## α-Sn in Fd-3m, #227, (001)-oriented surface, 6.6 Å film with H-terminated surfaces
DFT (PBE) results
centre-to-centre vertical distance between the film's highest and lowest atoms other than hydrogen: 4.849 Å
minimum interatomic distance excluding H atoms: 2.848 Å

## K<sub>2</sub>HgAs in P6<sub>3</sub>/mmc, #194, (10-10)-oriented surface, 13.5 Å thick
DFT (PBEsol) results
remark: doubtful
work function φ: 2.13 eV

## rock-salt InAs in Fm-3m
DFT-LDA results
computed E<sub>g</sub>: 0.00 eV
observed: InAs (zincblende, F-43m): band gap = 0.35 eV (300 K)

## Si<sub>4</sub>Ge<sub>3</sub>C in P-43m, #215
r2SCAN meta-GGA results
calculated density: 3.945 g/cm3
mean distance to the closest neighbouring atom: 2.151 Å
cell parameter a: 5.242 Å
mean separation ⟨d⟩ between germanium and its 4 closest neighbors: 2.363 Å
mean separation ⟨d⟩ between carbon and its 4 closest neighbors: 2.024 Å

## GeSb<sub>2</sub>STe<sub>3</sub> in R3m, #160, atomically thin sheet, layer number N = 1
vdW-DF-cx results
enthalpy of formation: -0.10 eV per atom

## rock-salt YS in Fm-3m, (001) surface, 16.4 Å film
PET-OMat-S (machine-learned potential) results
specific surface energy: 0.44 J m⁻²

## Nb5SbO6 in I4/mmm
DFT (PBE) results
remark: doubtful: it includes the strain energy of another functional's geometry
enthalpy of formation: -1.75 eV per atom

## Ga2AlP2Sb in Imm2, Ge substituting for Ga (next to 2 P and 2 Sb), under -2.25% of biaxial strain in the (001) plane ({001} on the underlying tetragonal axes), 1 in 10
SevenNet-l3i5+D3(BJ) (machine-learned potential) results
energy of substitution: 0.86 eV

## TaIrTe4 in Pmn21
r²SCAN+D3(BJ) results
enthalpy of formation: -0.42 eV per atom

## Hf<sub>3</sub>As<sub>2</sub>S<sub>3</sub> in P-62m, #189, germanium substituting for arsenic, substitution level 1/6
DFT (PBE) results
cell parameter a: 7.176 Å
c-axis lattice parameter: 3.687 Å
average nearest-neighbor distance at the 6-coordinate dopant site: 2.887 Å
volumetric strain based on volume per atom: -0.105 %

## B<sub>6</sub>N<sub>5</sub>P in R3, #146, neutral antisite phosphorus on the boron sublattice (site 1 of 4), 48-atom cell, μ<sub>i</sub> = μ<sub>i</sub>(pure element)
r2SCAN meta-GGA results
energy of formation: 7.05 eV

## CsRbB<sub>2</sub>C<sub>14</sub> in Cm, #8, neutral boron self-interstitial, supercell of 36 atoms
DFT (PBEsol) results
remark: doubtful
maximum spin magnetic moment on a single atom: 0.360 Bohr magnetons

## rutile GeO<sub>2</sub>, (110)-oriented surface, 15.7 Å thick
PBEsol+D3(BJ) results
E<sub>vac</sub> − E<sub>CBM</sub>: 6.47 eV

## CuCl, thin (110)-oriented layer, thickness ≈ 9 Å
DFT (PBEsol) results
IP: 5.26 eV

## WSSe in P-3m1, #164, iodine substituting for selenium, substitution level 1/8
PBE+D3(BJ) results
cell parameter a: 3.222 Å
c-axis lattice parameter: 12.63 Å
average nearest-neighbor distance at the 3-coordinate dopant site: 2.783 Å
volumetric strain based on volume per atom: 1.701 %

## LiAsSe<sub>2</sub> in C2/m, #12, phosphorus substituting for arsenic, substitution level 1/8
DFT (PBE) results
remark: doubtful: it includes the strain energy of another functional's geometry
energy of substitution: 0.21 eV

## SnPtSe<sub>4</sub> in C2/m, #12, atomically thin sheet, 2-layer
optB88-vdW results
IP: 5.72 eV

## Si<sub>3</sub>GeSn<sub>2</sub> in Imm2, #44, (100)-oriented surface, 4.1 Å film with H-terminated surfaces
DFT-LDA results
remark: doubtful: it includes the strain energy of another functional's geometry
surface energy referenced to the bulk and molecular H<sub>2</sub>: 0.064 J m⁻²

## FeNiTe<sub>2</sub> in P-3m1, #164, (11-20)-oriented surface, 7.8 Å thick
DFT (PBEsol) results
remark: doubtful
mean distance to the closest neighbouring atom: 2.478 Å
geometric slab thickness excluding atomic radii: 7.795 Å
shortest interatomic distance d<sub>min</sub>: 2.467 Å

## SiC in P-6m2, #187, atomically thin sheet, 2-layer
HSE06 hybrid DFT results
remark: doubtful
IP: 5.70 eV
observed: SiC (cubic, F-43m): ionisation energy = 7 eV (photoemission threshold)

## pyrochlore La2Ti2O7 in Fd-3m, V substituting for Ti, 1 in 8
WC results
net spin magnetisation per cell: 1 Bohr magnetons
maximum spin magnetic moment on a single atom: 0.917 Bohr magnetons

## K2PdCl4 in P4/mmm, neutral Cl vacancy, under +0.75% of biaxial strain in the (001) plane, 28-atom cell
vdW-DF-cx results
net spin magnetisation per cell: 1 Bohr magnetons
maximum spin magnetic moment on a single atom: 0.655 Bohr magnetons

## InAl<sub>2</sub>As<sub>2</sub>Sb in Imm2, #44
DFT (PBEsol) results
enthalpy of formation: -0.24 eV per atom

## Zr<sub>2</sub>N in P4<sub>2</sub>/mnm, #136, phosphorus substituting for nitrogen, substitution level 1/8
DFT (PBEsol) results
density of states within about 0.4 eV of the Fermi energy: 0.494 states/eV per atom